Calculated properties

DD-r²SCANH with spin-orbit coupling predicts that GaVO4 (space group Pc) has a calculated band gap of 7.01 eV.
r2SCAN predicts that L10 IrMn has a lowest plasma frequency ωp along any direction of 4.18 eV, an intraband plasma frequency maximised over crystal directions of 5.54 eV, a ħω_p,a of 5.54 eV, a b-axis plasma frequency of 5.54 eV, a plasma frequency along the c axis of 4.18 eV and an rms group velocity of electrons at the Fermi energy of 5.42 10⁵ m/s.
r2SCAN predicts that Sc4Ag3NaS8 (space group C2, No. 5) has a modulus of elasticity in shear of 28 GPa and a Young's modulus E of 74 GPa.
r2SCAN gives Be2NbZr3B6 (space group P6/mmm, No. 191) a volume of 10.6 Å^3/atom.